{"compound": "HfSiO4", "space_group": "I41/amd", "system": "N on O's site next to Y on Hf's site", "method": "r2SCAN meta-GGA", "pair binding energy (energy released on pairing) for (N(O)-Y(Hf))^0 formed from N(O)^+1 + Y(Hf)^-1 [eV]": 0.49, "pair binding energy (energy released on pairing) for (N(O)-Y(Hf))^-1 formed from N(O)^0 + Y(Hf)^-1 [eV]": -0.18, "pair binding energy (energy released on pairing) for (N(O)-Y(Hf))^-2 formed from N(O)^-1 + Y(Hf)^-1 [eV]": -0.68}
{"compound": "Mg6GeO8", "space_group": "Fm-3m", "system": "O vacancy, site 24e at 0.23 0 0", "method": "DD-RSH-CAM", "remark": "further charges may be stable", "(+2/+1) double donor level above the valence band [eV]": 4.41, "(+2/+1) double donor level below the conduction band [eV]": 3.86, "(+1/0) donor level above the valence band [eV]": 4.98, "donor ionization energy (+1/0) [eV]": 3.30}
{"compound": "O3W", "space_group": "P-42_1m", "system": "point defect F(O), crystallographic site 4e, x/a = 0.24, y/b = 0.74, z/c = 0.51", "method": "HSE06 hybrid DFT", "remark": "further charges may be stable; The perfect crystal gains by a distortion that a defect or a carrier set off in another calculation, so it is probably unstable at 0 K, and these numbers are for the undistorted form", "(+1/0) donor level above the valence band [eV]": 2.47, "donor ionization energy (+1/0) [eV]": 0.01}
{"compound": "Ba2.688Sr0.312GeO", "space_group": "Pnma", "system": "random alloy", "method": "r2SCAN+rVV10", "mixing enthalpy [meV per atom]": 6.1, "regular-solution coefficient of the mixing energy [eV per shared site]": 0.109, "calculated density [g/cm³]": 5.38, "relative excess volume V^E/V_Vegard [%]": 0.1}
{"compound": "Ga4O9Sr3", "space_group": "P-1", "system": "point defect Ga(i), at the chemical potential limit most favorable to the defect", "method": "r2SCAN with HSE06 band edges", "remark": "further charges may be stable", "E_f(q = +3, EF = E_VBM) [eV]": -6.87, "E_f(q = +2, EF = E_VBM) [eV]": -4.21, "E_f(q = +1, EF = E_VBM) [eV]": -1.97}
{"compound": "Cs2O9P2U", "space_group": "Pmmn", "system": "point defect V(Cs), Wyck. 4f, x/a = 0.57, y/b = 0.25, z/c = 0.49", "method": "r2SCAN with HSE06 band edges", "remark": "further charges may be stable", "E_ZPL (electron capture, initial charge 0) [eV]": 2.76, "Franck–Condon relaxation energy on electron trapping by the 0 charge state [eV]": 1.25, "average phonon energy for electron capture in charge state 0 [meV]": 88, "classical barrier for nonradiative electron capture in the 0 charge state [eV]": 0.45, "peak photon energy emitted if electron capture by the 0 charge state is radiative [eV]": 1.51, "emission FWHM at room temperature for electron capture in charge state 0 [eV]": 0.81}
{"compound": "Bi2Pd2Sr(001)", "space_group": "P2_1/m", "system": "top layer Pd, then Bi", "method": "r2SCAN+rVV10", "E_vac − EF [eV]": 4.4}
{"compound": "B2K3O12Ta3(10-10)", "space_group": "P-62m", "system": "top layer half a plane of O, then K", "method": "r2SCAN meta-GGA", "surface energy γ [J/m2]": 1.1}
{"compound": "Ru5Si3(100)", "space_group": "Pbam", "system": "top layer half a plane of Ru, then half a plane of Ru and Si", "method": "r2SCAN meta-GGA", "change in distance of the outermost Ru atoms from the slab midplane on relaxation [Å]": -0.25}
{"compound": "Si", "system": "Sb(Si)-Te(Si) associate", "method": "HSE06 hybrid DFT", "(+3/+2) triple donor level above the valence band [eV]": 0.08, "(+3/+2) triple donor level below the conduction band [eV]": 1.06, "(+2/+1) double donor level above the valence band [eV]": 0.25, "(+2/+1) double donor level below the conduction band [eV]": 0.90, "(+1/0) donor level above the valence band [eV]": 1.06, "donor ionization energy (+1/0) [eV]": 0.08}
{"compound": "O8Pb2Ti3(110)", "space_group": "C2/m", "system": "top layer O, then O and Pb, from the bulk band edges", "method": "HSE06 hybrid DFT", "IP [eV]": 5.5}
{"compound": "alpha-Al2O3", "space_group": "R-3c", "system": "Hf(Al)-Mg(Al) associate", "method": "r2SCAN meta-GGA", "acceptor ionization energy (0/-1) [eV]": 6.42, "(-1/-2) double acceptor level above the valence band [eV]": 6.99}
{"compound": "ordered Zr0.75Ti0.25O2(112)", "space_group": "I-42m", "system": "top layer 2 O, then O, from the bulk band edges", "method": "HSE06 hybrid DFT", "electron affinity (EA) [eV]": 3.1}
{"compound": "RuSi2(100)", "space_group": "Cmce", "system": "top layer Ru, then 4 Si", "method": "r2SCAN meta-GGA", "change in distance of the outermost Ru atoms from the slab midplane on relaxation [Å]": -0.12}
{"compound": "ordered ZnTe0.5Se0.5", "space_group": "R3m", "system": "point defect Se(Te), at the chemical potential limit most favorable to the defect", "method": "r2SCAN+rVV10 with HSE06 band edges", "E_f(q = 0, EF = E_VBM) [eV]": 0.02}
{"compound": "BaLa2O5Pt(110)", "space_group": "P4/mbm", "system": "top layer La, then half a plane of Ba2O2 and 2 O", "method": "r2SCAN meta-GGA", "remark": "The ionisation energy lies outside the usual range, so it may be wrong", "change in distance of the outermost La atoms from the slab midplane on relaxation [Å]": -0.10}